First-principles data

Calculations on the reaction Rh(acac)(cod)* + O* → Rh(cod)* + CH3C(O)2CHC(CH3)O* on Rh(100) (acac: acetylacetonate, cod: 1,5-cyclooctadiene) with RPBE//rev-vdW-DF2 (remark: only an estimate, as no saddle converged) yield a transition-state energy relative to the separately adsorbed reactants of 0.36 eV. With RPBE//rev-vdW-DF2, we obtain for Ni(PF3)4 adsorbed on Al/Ni-terminated NiAl(110) precovered with 2.4 CH3 per nm² (1.64 nm² cell) (remark: the same calculation in rev-vdW-DF2 missed its lab check on clean surfaces) an E$_{ads}$ (negative if bound) of 0.24 eV and a ΔΔE_ads vs. clean surface (positive = weaker binding) of 0.06 eV.